Calculated properties

- a-SiO₂ with an OH site density of 4.1 sites/nm², tricarbonyl(trimethylenemethane)ruthenium adsorbed on a full inhibitor layer of (3-aminopropyl)triethoxysilane (bound by APTES + H* → SiC7H18NO2* + C2H6O; 1.4 per nm²), less one molecule per cell,, surface cell area 1.45 nm²: HSE06-D3(BJ)//r2SCAN+rVV10 (remark: not checked against measurements; one patch of a glass that a learned potential made; the slab has a lower form) non-dissociative adsorption energy (negative if bound) -0.88 eV
- amorphous Si3N4 with 4.3 NH2 and 4.3 NH per nm², Si2H6 adsorbed, 1.16 nm² cell: HSE06-D3(BJ)//r2SCAN+rVV10 (remark: not checked against measurements; one patch of a glass that a learned potential made; the slab has a lower form) non-dissociative adsorption energy (negative if bound) -0.65 eV